{"compound": "Ga4SiO8", "space_group": "C2/m, No. 12", "system": "+4.5% biaxial strain in the (001) plane", "method": "rev-vdW-DF2", "calculated energy gap [eV]": 2.06}
{"compound": "Sn8CSi", "space_group": "I-4", "method": "r2SCAN", "E_form [eV atom⁻¹]": 0.26}
{"compound": "PdRb2F3Cl", "space_group": "Amm2, No. 38", "method": "r2SCAN", "frequency of the lowest Γ-point optical mode (negative values denote imaginary frequencies) [cm^-1]": 69.09}
{"compound": "CaH4O2Br2", "space_group": "C2/m, No. 12", "method": "MACE-MPA-0+D3(BJ) (machine-learned potential)", "frequency of the lowest Γ-point optical mode (negative values denote imaginary frequencies) [cm^-1]": 27.98}
{"compound": "HfS2 (hafnium sulfide)", "space_group": "Pbca, No. 61", "method": "HSE06", "calculated direct band gap [eV]": 2.124}
{"compound": "LaCuGe2 (lanthanum copper germanide)", "space_group": "R-3m, No. 166", "method": "PBEsol", "remark": "without LO-TO splitting", "highest phonon wavenumber at q = 0 (without LO–TO splitting) [cm^-1]": 204}
{"compound": "AgAlSe2", "space_group": "P42/m", "method": "PBEsol", "G_VRH [GPa]": 5.05, "Hill Young's modulus E_H [GPa]": 13.15, "C11 [GPa]": 16.61, "C12 [GPa]": 5.59, "C13 [GPa]": 4.35}
{"compound": "Zn3SSe2", "space_group": "P3m1, No. 156", "method": "M06-2X", "calculated energy gap [eV]": 5.36}